Simulation summary

Calculations on an In atom (bonded to 5 O; 3.74 Å from the defect) at an O vacancy holding one H (charge +1; as H on metal; the missing O was bonded to 1 In, 1 Ga and 1 Zn; nearest metals In at 2.1 Å, Zn at 2.4 Å, Ga at 3.3 Å, In at 3.5 Å and Zn at 3.7 Å) in InGaZnO₄ (amorphous, low density, 5.24 g/cm³) with HSE06 on r2SCAN geometries (remark: such values missed their lab check, which had only other elements; a learned potential made the glass; includes a lasting rearrangement of the glass) yield a ¹¹⁵In nuclear quadrupole coupling constant (C_Q) of 269 MHz.